Calculated properties

W(CO)6 adsorbed on amorphous Al2O3 surface with an OH density of 7.2 nm⁻² (1.11 nm² of surface per supercell) was studied in r2SCAN+rVV10 (remark: includes a surface proton's move; one patch of a glass that a learned potential made; the slab has a lower form), where its d_min(O_molecule–H_surface) equals 2.07 Å and its net Bader charge on the adsorbed molecule equals -0.04 e.
Within r2SCAN+rVV10, acetone adsorbed on methylated amorphous SiO2 with 2.8 Si-CH3/nm² and 1.4 OH/nm² (model of SiOCH) (1.45 nm² of surface per supercell) (remark: one patch of a glass that a learned potential made; the slab may have a lower form) is found to have a d_min(O_molecule–H_surface) of 1.70 Å and a net Bader charge on the adsorbed molecule of 0.03 e.
MoO2Cl2 adsorbed on a full inhibitor layer of butylamine (bound by BuNH2 → C4H11N*; 1.7 per nm²) on amorphous Si3N4 with 4.3 NH2 and 4.3 NH per nm² (1.16 nm² cell) was studied in r2SCAN+rVV10 (remark: one patch of a glass that a learned potential made; the slab has a lower form), where its d_min(O_molecule–H_surface) equals 2.27 Å, its shortest distance from the molecule's O to an inhibitor's H equals 2.04 Å, its d_min(Mo_molecule–N_surface) equals 2.22 Å, its precursor Mo height relative to the top of the undisturbed layer (highest heavy atom) equals -0.8 Å and its net Bader charge on the adsorbed molecule equals -0.27 e.
Within r2SCAN+rVV10, MoO2Cl2 adsorbed on a full inhibitor layer of trimethoxy(propyl)silane (bound by Si(nPr)(OMe)3 + H* → SiC5H13O2* + CH4O; 1.6 per nm²) on amorphous Ta2O5 surface with an OH density of 4.7 nm⁻² (1.27 nm² of surface per supercell) (remark: one patch of a glass that a learned potential made; the slab has a lower form) is found to have a d_min(O_molecule–H_surface) of 1.80 Å, a d_min(Mo_molecule–O_surface) of 2.22 Å, a precursor Mo height relative to the top of the undisturbed layer (highest heavy atom) of -2.2 Å and a net Bader charge on the adsorbed molecule of -0.12 e.